Simulation summary

optB88-vdW//rev-vdW-DF2 run on CHNH2 adsorbed on Al/Cu-terminated η2-CuAl (001) (b < c < a axis convention) (remark: the same calculation in rev-vdW-DF2 missed its lab check) finished: formation energy referenced to gas-phase CH4, NH3 and H2 = 0.73 eV
optB88-vdW//rev-vdW-DF2 run on surface-bound CH3CCH2 on aluminum-terminated NiAl(100) (remark: the same calculation in rev-vdW-DF2 missed its lab check) finished: formation energy ΔEf with respect to gaseous CH4 and H2 = 1.70 eV
HSE06 run on interstitial H near the interface of SiO2 on Si(001) (model 2), 1.1 Å into the Si from interface 1, bonded to 2 Si at charge +1, bonded to 1 Si at charge -1, Fermi level at the VBM of Si, against H2 molecules (remark: one site in one model; includes a wider rearrangement of the stack; not checked against measurements) finished: formation energy for a defect charge of +1 = 0.03 eV, formation energy for a defect charge of 0 = 0.91 eV
HSE06 run on Ga on Al's site near the interface of Al2O3 on GaN(0001), 2.2 Å into the amorphous Al2O3 from interface 1, the Ga face, (0001), of GaN against Al2O3, at a site bonded to 5 O, Fermi level at the VBM of GaN, against α-Ga and fcc Al (remark: one site in one model; includes a wider rearrangement of the stack; a hybrid's energy for a metal is a doubtful reference; not checked against measurements) finished: formation energy for a defect charge of 0 = 2.57 eV
r2SCAN+rVV10//rev-vdW-DF2 run on Ru(dmpd) adsorbed on Ru(10-15) precovered with 13.3 O per nm², 1.35 nm² cell, dmpd: 2,4-dimethylpentadienyl (remark: the same calculation in rev-vdW-DF2 missed its lab check on clean surfaces; the search may have missed a lower arrangement of the layer) finished: formation energy (reference species: Ru(s), CH4(g), H2(g)) = 6.40 eV
RPBE//rev-vdW-DF2 run on oxygen adatom on fluorine-precovered iridium (211) (12.8 × 10¹⁴ F atoms/cm²), A = 1.09 nm² (remark: the same calculation in rev-vdW-DF2 missed its lab check on clean surfaces; the layer rearranges into a higher form than its reference, and a lower one may exist) finished: formation energy ΔEf with respect to gaseous H2O and H2 = 1.64 eV, shift in adsorption energy vs. the clean surface (positive if weaker) = 1.56 eV
HSE06 (relaxed in HSE06) run on F_i defect in amorphous In-Ga-Zn oxide, cation ratio In:Ga:Zn = 1:3:2, site where it relaxes to a fluoride ion in the -1 charge state, F coordinated to Zn (1.95 Å) and Ga (1.98 Å), Fermi level at the CBM, relative to ½F2 (remark: a learned potential made the glass; not checked against measurements; one site in one model) finished: energy of formation for charge state -1 = -3.49 eV
r²SCAN run on cubic RuAl in Pm-3m, cubic, neutral ruthenium vacancy (remark: not checked against measurements) finished: formation energy relative to bulk Ru = 1.78 eV
rev-vdW-DF2 run on CH3CH2C adsorbed on Al-terminated D023-ZrAl3(110) (remark: this method missed its lab check) finished: formation energy ΔEf with respect to gaseous CH4 and H2 = 2.48 eV
rev-vdW-DF2 run on SiHI2 on CH3-covered C54 TiSi2(111) (Si-terminated, initially 10.3 CH3/nm²), A = 1.36 nm² (remark: this method missed its lab check on clean surfaces; the surface itself rearranges; includes a transfer of charge that depends on the cell, and is probably overstated; the layer has a lower arrangement that the search missed; may include a further rebuilding of the surface) finished: formation energy referenced to gas-phase HI, SiH4 and H2 = -0.88 eV
r2SCAN+rVV10//rev-vdW-DF2 run on atomic C adsorbed on Rh(211) precovered with 9.4 CO per nm², 1.07 nm² cell (remark: the same calculation in rev-vdW-DF2 missed its lab check on clean surfaces; the slab's lower magnetic state isn't used) finished: formation energy ΔEf with respect to gaseous CH4 and H2 = 1.28 eV, shift in adsorption energy vs. the clean surface (positive if weaker) = 0.35 eV
optB88-vdW//rev-vdW-DF2 run on Ni(CH2CHCH)Cp adsorbed on Ni/Si-terminated NiSi(010) (axes b < a < c) (remark: the same calculation in rev-vdW-DF2 missed its lab check; an adsorbate's ring lies on the surface, and has nearly left its metal) finished: formation energy (reference species: Ni(s), CH4(g), H2(g)) = 7.11 eV
r²SCAN run on interstitial-type Ga defect near the boundary of non-crystalline HfO2 on non-crystalline In3GaZn2O8, 0.0 Å into the amorphous In3GaZn2O8 from interface 2, bonded to 4 O at charge +3, bonded to 1 Ga + 3 O at charge +1, Fermi level at the VBM of amorphous In3GaZn2O8, against α-Ga (remark: one site in one model; includes a wider rearrangement of the stack; not converged with the cell's size; not checked against measurements) finished: formation energy for a defect charge of +3 = -4.99 eV, formation energy for a defect charge of +2 = -1.78 eV, formation energy for a defect charge of +1 = -0.38 eV
optB88-vdW//rev-vdW-DF2 run on Hf(NH3)Cp2Cl2 adsorbed on Hf/N-terminated HfN(100) (remark: the same calculation in rev-vdW-DF2 missed its lab check; some starts fell apart, so it may be short-lived) finished: E_form (ref. Hf(s), CH4(g), HCl(g), NH3(g), H2(g)) = 4.29 eV
HSE06 run on an O vacancy near the interface of amorphous La2O3 on amorphous SiO2, 1.5 Å into the amorphous La2O3 from interface 2, at a site bonded to 4 La, Fermi level at the VBM of amorphous La2O3, against O2 molecules (remark: one site in one model; a nearby site is lower; a lower state of another sort isn't counted; a lower structure may be missing; not checked against measurements) finished: formation energy for a defect charge of +2 = -0.98 eV
RPBE//rev-vdW-DF2 run on SiH3SiHSiH3 on δ-Ni2Si(100) in the b < a < c setting, Ni-terminated, precovered with Cl (5.7 nm⁻²), A = 1.05 nm² (remark: the same calculation in rev-vdW-DF2 missed its lab check on clean surfaces) finished: formation energy ΔEf with respect to gaseous SiH4 and H2 = -0.03 eV